Computed values

SrMg2Pd2Sn2 (space group R-3m) | r2SCAN | formation energy -0.62 eV/atom
Rb4PdAs2S8 (space group P-1) | r2SCAN+rVV10 | average volume per atom 28.3 Å3/atom
Ag5GaAl2 (space group Immm) | r2SCAN | Al NQCC (absolute value) 3.99 MHz | highest Al NQR frequency 1.09 MHz
Y2Pt6Al (space group C2/m) | r2SCAN | C11 289 GPa | C12 122 GPa | C13 112 GPa | C22 291 GPa | C23 126 GPa | C33 231 GPa
Sr2ZnAl7 (space group P-4m2) | r2SCAN | plasma energy ħω_p 4.04 eV | √⟨v_F²⟩ 7.82 ×10⁵ m/s | ρλ 25.2 ×10⁻¹⁶ Ω m² | minimum plasma energy ħω_p 1.85 eV | largest principal plasma frequency 4.77 eV | product of bulk resistivity and mean free path (ρ_0λ) along the optimal axis 18.5 ×10⁻¹⁶ Ω m²
Rb2UPuS4 (space group P2/m) | r2SCAN+rVV10 | mean Rb Bader volume 27.7 Å^3 | mean U Bader volume 21.4 Å^3 | mean Pu Bader volume 21.2 Å^3 | mean S Bader volume 32.3 Å^3
NaPaOS2 (space group Cmcm) | r2SCAN | electron density-of-states effective mass 10 m_e | conduction band effective density of states N_c at 300 K 7.9e+20 per cm³ | energy separation between the two lowest conduction bands 0.00 eV | m_h* 0.76 m_e | hole density-of-states effective mass 1.4 m_e | N_v at 300 K 4.3e+19 per cm³
CaScGa2Al2 (space group P-3m1) | r2SCAN | density of states at the Fermi level 0.49 per eV per atom
Ba3Sn4Bi (space group I4/mcm) | r2SCAN | band center ε_6s − E_F of occupied Bi states -9.66 eV | Bi 6p orbital occupancy per atom 4.6 | band center ε_6p − E_F of occupied Bi states -0.99 eV
CaTiF5 (space group C2/c) | r2SCAN+U | pressure derivative of the band gap -8.7 meV/GPa | calculated ∂E_g/∂(ln V) 0.68 eV | calculated logarithmic volume derivative of the minimum direct bandgap 0.68 eV | fractional change in magnetic moment per fractional change in volume 0.05 | modulus of hydrostatic compression 77.3 GPa
Sc6Co2Ge (space group Immm) | r2SCAN | plasma energy ħω_p 1.51 eV | √⟨v_F²⟩ 1.98 ×10⁵ m/s | ρλ 46.0 ×10⁻¹⁶ Ω m² | minimum plasma energy ħω_p 1.09 eV | largest principal plasma frequency 1.73 eV | product of bulk resistivity and mean free path (ρ_0λ) along the optimal axis 37.3 ×10⁻¹⁶ Ω m²
NaCeCuCl6 (space group C2/c) | r2SCAN+rVV10 | band center ε_3p − E_F of occupied Cl states -3.17 eV